Computed values

According to r2SCAN on r2SCAN+rVV10 geometries, a C atom (bonded to 3 H and O) of intact adsorbed MeOH on clean (111) surface of Cu2O (coverage 0.81 per nm²) (remark: another termination may be more stable; the surface is metastable, as it has a lower form; includes a rearrangement of the slab) has a Bader charge of C (ground state) of 0.42 e.
At the rev-vdW-DF2 level, the SiH3CH3* → CH3* + SiH3* step on a mixed Co/Si-terminated CoSi(100) slab carrying 1.3 co-adsorbed iPr-amd per nm² (1.56 nm² cell, iPr-amd: N,N'-diisopropylacetamidinate) (remark: this method missed its lab check on clean surfaces' barriers; it may split as it lands; the barrier may be too high, as the path starts above the reactants' lowest state) shows an activation barrier from the adsorbed reactant of 1.01 eV.
According to PBEsol on HSE06 geometries, an O vacancy (charge 0; 0.1 Å into the amorphous HfO2 from the SiO2/HfO2 interface nearest the channel's upper face; nearest its centre are Si at 1.3 Å, O at 1.7 Å and Hf at 2.1 Å) in a stack of Si(001)/SiO2/HfO2 stack (remark: atoms' shifts narrowly missed their lab check; one small model of the interface; includes a wider rearrangement of the stack; atoms move off their sites) has an initial-state O 1s binding-energy shift caused by the defect (one atom 3.1 Å from the defect's centre) of -0.19 eV, an initial-state Si 2p binding-energy shift caused by the defect (one atom 3.3 Å from the defect's centre) of 0.34 eV, an initial-state O 1s binding-energy shift caused by the defect (one atom 3.3 Å from the defect's centre) of -0.43 eV, an initial-state O 1s binding-energy shift caused by the defect (one atom 3.5 Å from the defect's centre) of 0.01 eV and an initial-state Hf 4f binding-energy shift caused by the defect (one atom 3.5 Å from the defect's centre) of 0.47 eV.
At the r2SCAN ΔSCF on r2SCAN+rVV10 geometries level, a surface N atom (bonded to 3 Si; 2.0 Å below the adsorbate-free surface's top heavy atom; N-Si 1.74 to 1.77 Å; one of 2 alike) beside reacted SiH4 (split into SiH3 (on N) and H (on Si)) on clean β-Si3N4(10-10) slab (coverage 0.76 per nm²) (remark: its lab check passed, but had no case like this; other products may be lower) shows a core-level N 1s binding energy (from the vacuum level of the adsorbate-free surface, calibrated to one measured line) of 403.25 eV, a core-level N 1s binding-energy shift (relative to the substrate's own line) of -0.26 eV, an initial-state part of the N 1s shift (relative to the substrate's own line) of -0.11 eV and a final-state (screening) part of the N 1s shift (relative to the substrate's own line) of -0.15 eV.